DFT results

r2SCAN gives Si₂Tc₂Th in I4/mmm, tetragonal a magnetic moment per atom of 0.00 μB/atom.

r2SCAN predicts that Ge₄Sr₃Zn₄ in Immm, orthorhombic has a magnetic moment per atom of 0.00 μB/atom.

r2SCAN predicts that MoV₂ in Fmmm, orthorhombic has a magnetic moment per atom of 0.00 μB/atom.

r2SCAN+U+rVV10 gives H₂O₅V₂ in C2/m, monoclinic (remark: the magnetic order is undecided) a magnetic moment per atom of 0.22 μB/atom.

r2SCAN gives GaLi₂Pt in F-43m, cubic a magnetic moment per atom of 0.00 μB/atom.

r2SCAN+rVV10 predicts that RbS₃YZn in Cmcm, orthorhombic has a magnetic moment per atom of 0.00 μB/atom.

r2SCAN predicts that BiY₅Zn₂ in I4/mcm, tetragonal (remark: the magnetic order is undecided) has a magnetic moment per atom of 0.04 μB/atom.

r2SCAN+rVV10 gives PbSe₂ in P-3m1, trigonal a magnetic moment per atom of 0.00 μB/atom.